compound, symmetry, case, theory, result, experimental value
Cu3 Ga2 P4, P-4m2, no spin, r2SCAN+rVV10, theoretical density 4.88 g/cm^3; atomization energy per atom 3.83 eV/atom; D(E_F) 0.295 per eV per atom, -
Ba1 Fe4 O7, P-31c, -, r2SCAN+U, theoretical density 4.91 g/cm^3; energy above the convex hull of competing phases -9 meV atom⁻¹, -
B1 Bi1 Ni1, C2/m, -, r2SCAN+rVV10, theoretical density 9.19 g/cm^3; energy above the convex hull of competing phases 208 meV atom⁻¹; atomization energy per atom 4.55 eV/atom; D(E_F) 0.37 per eV per atom, -
NbP, P-6m2, -, r2SCAN+rVV10, theoretical density 6.46 g/cm^3; atomization energy per atom 6.27 eV/atom; D(E_F) 0.185 per eV per atom, "NbP (tetragonal, I41md): density 6.5 g/cm³ (298 K)"
Te5 Zr2, Pmma, -, r2SCAN+rVV10, theoretical density 5.85 g/cm^3; energy above the convex hull of competing phases 93 meV atom⁻¹; atomization energy per atom 4.33 eV/atom; D(E_F) 0.04 per eV per atom, -
Mg1 N3 Ti1 Y1, Pnma, -, r2SCAN, theoretical density 4.16 g/cm^3; atomization energy per atom 5.60 eV/atom, -
RaAg2Au4, C2/c, -, r2SCAN, theoretical density 12.81 g/cm^3; energy above the convex hull of competing phases 26 meV atom⁻¹; atomization energy per atom 3.33 eV/atom; D(E_F) 0.27 per eV per atom, -
Ge2 Se4 Ta1, P3m1, -, r2SCAN+rVV10, theoretical density 6.76 g/cm^3; energy above the convex hull of competing phases 23 meV atom⁻¹; atomization energy per atom 4.41 eV/atom; D(E_F) 0.31 per eV per atom, -
Al2 C3 Nb1, R-3m, -, r2SCAN+rVV10, theoretical density 4.48 g/cm^3; energy above the convex hull of competing phases 257 meV atom⁻¹; atomization energy per atom 6.33 eV/atom; D(E_F) 0.07 per eV per atom, -
Hf1 Mn3 N5 Sr1, R3m, -, r2SCAN, theoretical density 6.71 g/cm^3; energy above the convex hull of competing phases 158 meV atom⁻¹; atomization energy per atom 5.02 eV/atom; D(E_F) 0.47 per eV per atom, -
Be4 C1 N1, R-3m, -, r2SCAN, theoretical density 2.38 g/cm^3; energy above the convex hull of competing phases 265 meV atom⁻¹; atomization energy per atom 4.99 eV/atom, -
Cr5 Te6, P-31m, -, r2SCAN, theoretical density 6.30 g/cm^3; energy above the convex hull of competing phases 11 meV atom⁻¹; atomization energy per atom 3.25 eV/atom; D(E_F) 0.33 per eV per atom, -